DFT results

Calculations on polar orthorhombic (Pca21) Hf0.5Zr0.5O2 with uncompensated vacancies on 4.69% of the O sites (stress-free, one quasi-random Hf16Zr16O61 cell, single domain, axis 1 the long one and 3 along the polarization as counted from fluorite) with HSE06 hybrid DFT (remark: not checked against measurements) yield an elastic stiffness C11 of 364 GPa, an elastic stiffness C22 of 390 GPa, an elastic stiffness C33 of 358 GPa, an elastic stiffness C23 of 122 GPa, an elastic stiffness C13 of 105 GPa and an elastic stiffness C12 of 144 GPa.

With r2SCAN+rVV10, we obtain for polar orthorhombic (Pca21) HfO2 with Al on 12.5% of the cation sites and compensating vacancies on 3.12% of the O sites, with the dopants filling adjacent cation planes in turn, normal to the polar phase's c axis (stress-free, Hf28Al4O62 cell, single domain, axis 1 the long one and 3 along the polarization as counted from fluorite) (remark: not checked against measurements) an elastic stiffness C11 of 296 GPa, an elastic stiffness C22 of 387 GPa, an elastic stiffness C33 of 389 GPa, an elastic stiffness C23 of 130 GPa, an elastic stiffness C13 of 79 GPa and an elastic stiffness C12 of 121 GPa.

With DFT-LDA, we obtain for ZrO2:(Sc,Nb) in the polar Pca2₁ phase, on 12.5% and 12.5% of cation sites respectively (zero stress, single Zr24Sc4Nb4O64 SQS, single domain, axis 1 ∥ long axis, axis 3 ∥ P (fluorite reference)) (remark: not checked against measurements) an elastic stiffness C11 of 384 GPa, an elastic stiffness C22 of 382 GPa, an elastic stiffness C33 of 365 GPa, an elastic stiffness C23 of 128 GPa, an elastic stiffness C13 of 117 GPa and an elastic stiffness C12 of 154 GPa.

Calculations on Mg-Ti co-doped wurtzite AlN with 8.33% Mg and 8.33% Ti on the cation sites ((0001)-oriented film at +1% biaxial strain, single Al40Mg4Ti4N48 special quasirandom structure, monodomain) with DFT (PBEsol) (remark: not checked against measurements) yield an elastic stiffness C11 of 328 GPa, an elastic stiffness C12 of 127 GPa, an elastic stiffness C13 of 113 GPa, an elastic stiffness C33 of 255 GPa and an elastic stiffness C44 of 107 GPa.

With DFT (PBEsol), we obtain for polar o-ZrO2 with 6.25% of the cations replaced by Ti (single-domain (001) epitaxial film at -1% in-plane biaxial strain, single Zr30Ti2O64 SQS, 1 ∥ long axis, 3 ∥ polarization defined relative to the fluorite phase) (remark: not checked against measurements) an elastic stiffness C11 of 382 GPa, an elastic stiffness C22 of 373 GPa, an elastic stiffness C33 of 373 GPa, an elastic stiffness C23 of 129 GPa, an elastic stiffness C13 of 114 GPa and an elastic stiffness C12 of 158 GPa.

With HSE06 hybrid DFT, we obtain for wurtzite ZnO with Li on 25% of the cation sites and Sc on 25% of the cation sites (stress-free, one quasi-random Zn24Li12Sc12O48 cell, single domain) (remark: not checked against measurements) an elastic stiffness C11 of 150 GPa, an elastic stiffness C12 of 91 GPa, an elastic stiffness C13 of 89 GPa, an elastic stiffness C33 of 100 GPa and an elastic stiffness C44 of 55 GPa.

Calculations on wurtzite AlN with Mg on 25% of the cation sites and Zr on 25% of the cation sites (stress-free, one quasi-random Al24Mg12Zr12N48 cell, single domain) with r2SCAN+rVV10 (remark: not checked against measurements) yield an elastic stiffness C11 of 267 GPa, an elastic stiffness C12 of 138 GPa, an elastic stiffness C13 of 126 GPa, an elastic stiffness C33 of 164 GPa and an elastic stiffness C44 of 95 GPa.

Calculations on wurtzite GaN with Mg on 6.25% of the cation sites and compensating vacancies on 2.08% of the N sites (stress-free, one quasi-random Ga45Mg3N47 cell, single domain) with r2SCAN+rVV10 (remark: not checked against measurements) yield an elastic stiffness C11 of 329 GPa, an elastic stiffness C12 of 128 GPa, an elastic stiffness C13 of 95 GPa, an elastic stiffness C33 of 366 GPa and an elastic stiffness C44 of 87 GPa.

Calculations on Li-V co-doped wurtzite AlN with 8.33% Li and 8.33% V on the cation sites (unstressed single-domain crystal, disorder represented by a single Al40Li4V4N48 quasirandom cell) with HSE06 hybrid DFT (remark: not checked against measurements; only r2SCAN+rVV10 found the lowest electronic state) yield an elastic stiffness C11 of 343 GPa, an elastic stiffness C12 of 135 GPa, an elastic stiffness C13 of 107 GPa, an elastic stiffness C33 of 259 GPa and an elastic stiffness C44 of 106 GPa.

With DFT (PBEsol), we obtain for wurtzite GaN containing 16.7 at.% antimony relative to total cations (unstressed single-domain crystal, disorder represented by a single Ga40Sb8N48 quasirandom cell) (remark: not checked against measurements; the gap is narrow, which makes responses unsure) an elastic stiffness C11 of 275 GPa, an elastic stiffness C12 of 104 GPa, an elastic stiffness C13 of 92 GPa, an elastic stiffness C33 of 287 GPa and an elastic stiffness C44 of 74 GPa.

With DFT-LDA, we obtain for polar orthorhombic (Pca21) HfO2 with Y on 6.25% of the cation sites and compensating vacancies on 1.56% of the O sites ((111) film at +2% biaxial strain, one quasi-random Hf30Y2O63 cell, single domain, axis 1 the long one and 3 along the polarization as counted from fluorite) (remark: not checked against measurements) an elastic stiffness C11 of 345 GPa, an elastic stiffness C22 of 385 GPa, an elastic stiffness C33 of 382 GPa, an elastic stiffness C23 of 122 GPa, an elastic stiffness C13 of 104 GPa and an elastic stiffness C12 of 131 GPa.

With r2SCAN meta-GGA, we obtain for HfO2:(Lu,Ta) in the polar Pca2₁ phase, on 12.5% and 12.5% of cation sites respectively (zero stress, single Hf24Lu4Ta4O64 SQS, single domain, axis 1 ∥ long axis, axis 3 ∥ P (fluorite reference)) (remark: not checked against measurements) an elastic stiffness C11 of 353 GPa, an elastic stiffness C22 of 399 GPa, an elastic stiffness C33 of 390 GPa, an elastic stiffness C23 of 128 GPa, an elastic stiffness C13 of 101 GPa and an elastic stiffness C12 of 134 GPa.